With r2SCAN meta-GGA, we obtain for the V_C-P_C associate in 4H-SiC (4H polytype, charge -1, on the C site with 4 Si at 1.88 to 1.90 Å) (remark: such values missed their lab check) an initial-state C 1s core-level binding-energy shift relative to the perfect crystal (single atom 3.3 Å from the defect center, lower value of the 2 inequivalent sites at that distance) of -0.16 eV and a C 1s BE shift vs. defect-free bulk in the initial-state approximation (single atom 3.3 Å from the defect centre, higher-valued of 2 environments at this distance) of -0.03 eV.